Calculations on Fe-langasite Ba3Fe3TaSi2O14 with r²SCAN+U yield an average atomic basin volume of barium from Bader analysis of 24.3 Å3, an average atomic basin volume of iron from Bader analysis of 9.2 Å3, an average atomic basin volume of tantalum from Bader analysis of 8.9 Å3, an average atomic basin volume of silicon from Bader analysis of 2.9 Å3 and an average atomic basin volume of oxygen from Bader analysis of 15.7 Å3. Calculations on Sr2Al3Si4 (Cmce) with r2SCAN meta-GGA yield an average atomic basin volume of strontium from Bader analysis of 17.7 Å3, an average atomic basin volume of aluminum from Bader analysis of 10.2 Å3 and an average atomic basin volume of silicon from Bader analysis of 29.0 Å3. Calculations on YPd3Au3 (R-3) with r2SCAN meta-GGA yield an average atomic basin volume of yttrium from Bader analysis of 13.3 Å3, an average atomic basin volume of palladium from Bader analysis of 17.1 Å3 and an average atomic basin volume of gold from Bader analysis of 19.4 Å3. Calculations on Ca2P2Se6 (R-3) with r²SCAN+rVV10 yield an average atomic basin volume of calcium from Bader analysis of 14.3 Å3, an average atomic basin volume of phosphorus from Bader analysis of 15.0 Å3 and an average atomic basin volume of selenium from Bader analysis of 34.9 Å3. Calculations on Ta2NbMoS8 (Pmm2) with r²SCAN+rVV10 yield an average atomic basin volume of tantalum from Bader analysis of 12.3 Å3, an average atomic basin volume of niobium from Bader analysis of 12.4 Å3, an average atomic basin volume of molybdenum from Bader analysis of 13.1 Å3 and an average atomic basin volume of sulfur from Bader analysis of 22.8 Å3. Calculations on Ni2CuSn (Pmmn) with r2SCAN meta-GGA yield an average atomic basin volume of nickel from Bader analysis of 12.1 Å3, an average atomic basin volume of copper from Bader analysis of 11.7 Å3 and an average atomic basin volume of tin from Bader analysis of 15.8 Å3. Calculations on NiSiF6·6H2O (R-3) with r²SCAN+U+rVV10 yield an average atomic basin volume of nickel from Bader analysis of 8.8 Å3, an average atomic basin volume of hydrogen from Bader analysis of 1.9 Å3, an average atomic basin volume of silicon from Bader analysis of 2.3 Å3, an average atomic basin volume of oxygen from Bader analysis of 16.8 Å3 and an average atomic basin volume of fluorine from Bader analysis of 14.3 Å3. Calculations on UPt (Cmcm) with r2SCAN meta-GGA yield an average atomic basin volume of uranium from Bader analysis of 20.8 Å3 and an average atomic basin volume of platinum from Bader analysis of 25.0 Å3. With r2SCAN meta-GGA, we obtain for La2Pd2SnP (P-6m2) an average atomic basin volume of lanthanum from Bader analysis of 22.3 Å3, an average atomic basin volume of palladium from Bader analysis of 23.3 Å3, an average atomic basin volume of tin from Bader analysis of 27.4 Å3 and an average atomic basin volume of phosphorus from Bader analysis of 23.9 Å3. Calculations on Tb2Pd2Pb (P4/mbm) with r2SCAN meta-GGA yield an average atomic basin volume of terbium from Bader analysis of 17.2 Å3, an average atomic basin volume of palladium from Bader analysis of 23.7 Å3 and an average atomic basin volume of lead from Bader analysis of 30.2 Å3. Calculations on C5H11Cl2NO2PtS (P1) with r²SCAN+rVV10 yield an average atomic basin volume of nitrogen from Bader analysis of 10.2 Å3, an average atomic basin volume of hydrogen from Bader analysis of 5.1 Å3, an average atomic basin volume of platinum from Bader analysis of 20.8 Å3, an average atomic basin volume of carbon from Bader analysis of 8.0 Å3, an average atomic basin volume of oxygen from Bader analysis of 17.5 Å3 and an average atomic basin volume of sulfur from Bader analysis of 18.2 Å3. With r2SCAN meta-GGA, we obtain for Mg2IrAu (P4/mmm) an average atomic basin volume of magnesium from Bader analysis of 5.1 Å3, an average atomic basin volume of iridium from Bader analysis of 27.4 Å3 and an average atomic basin volume of gold from Bader analysis of 25.5 Å3. Calculations on YSc2ZrN4 (R3m) with r2SCAN meta-GGA yield an average atomic basin volume of yttrium from Bader analysis of 12.5 Å3, an average atomic basin volume of scandium from Bader analysis of 9.0 Å3, an average atomic basin volume of zirconium from Bader analysis of 11.2 Å3 and an average atomic basin volume of nitrogen from Bader analysis of 14.2 Å3. Calculations on SrSb2Te4 (Cmcm) with r²SCAN+rVV10 yield an average atomic basin volume of strontium from Bader analysis of 21.2 Å3, an average atomic basin volume of antimony from Bader analysis of 25.1 Å3 and an average atomic basin volume of tellurium from Bader analysis of 41.7 Å3. Calculations on Pd3Cu6Au (P21/m) with r2SCAN meta-GGA yield an average atomic basin volume of palladium from Bader analysis of 15.6 Å3, an average atomic basin volume of copper from Bader analysis of 11.2 Å3 and an average atomic basin volume of gold from Bader analysis of 17.9 Å3. Calculations on FrCaBr3 (Pm-3m) with r²SCAN+rVV10 yield an average atomic basin volume of francium from Bader analysis of 45.2 Å3, an average atomic basin volume of calcium from Bader analysis of 13.2 Å3 and an average atomic basin volume of bromine from Bader analysis of 41.3 Å3. Calculations on MnRuAs (Pnma) with r2SCAN meta-GGA yield an average atomic basin volume of manganese from Bader analysis of 11.8 Å3, an average atomic basin volume of ruthenium from Bader analysis of 16.8 Å3 and an average atomic basin volume of arsenic from Bader analysis of 16.4 Å3. With r2SCAN meta-GGA, we obtain for MgRuPtSn (Pmmm) an average atomic basin volume of magnesium from Bader analysis of 5.1 Å3, an average atomic basin volume of ruthenium from Bader analysis of 19.9 Å3, an average atomic basin volume of platinum from Bader analysis of 22.9 Å3 and an average atomic basin volume of tin from Bader analysis of 16.2 Å3. Calculations on Y2Pt8B (Amm2) with r2SCAN meta-GGA yield an average atomic basin volume of yttrium from Bader analysis of 14.3 Å3, an average atomic basin volume of platinum from Bader analysis of 19.2 Å3 and an average atomic basin volume of boron from Bader analysis of 6.7 Å3. With r2SCAN meta-GGA, we obtain for TaNi2B2 (Cmc21) an average atomic basin volume of tantalum from Bader analysis of 11.9 Å3, an average atomic basin volume of nickel from Bader analysis of 10.0 Å3 and an average atomic basin volume of boron from Bader analysis of 8.2 Å3. Calculations on Y5Sc4 (I4/mmm) with r2SCAN meta-GGA yield an average atomic basin volume of yttrium from Bader analysis of 30.1 Å3 and an average atomic basin volume of scandium from Bader analysis of 26.1 Å3. With r2SCAN meta-GGA, we obtain for LuAuGe (P6_3mc) an average atomic basin volume of lutetium from Bader analysis of 14.7 Å3, an average atomic basin volume of gold from Bader analysis of 25.1 Å3 and an average atomic basin volume of germanium from Bader analysis of 20.1 Å3. Calculations on BaSc2Pt2 (I4/mmm) with r2SCAN meta-GGA yield an average atomic basin volume of barium from Bader analysis of 26.8 Å3, an average atomic basin volume of scandium from Bader analysis of 12.5 Å3 and an average atomic basin volume of platinum from Bader analysis of 35.2 Å3. Calculations on KLaZrO4 (P-42_1m) with r2SCAN meta-GGA yield an average atomic basin volume of potassium from Bader analysis of 20.2 Å3, an average atomic basin volume of lanthanum from Bader analysis of 18.6 Å3, an average atomic basin volume of zirconium from Bader analysis of 10.6 Å3 and an average atomic basin volume of oxygen from Bader analysis of 15.7 Å3.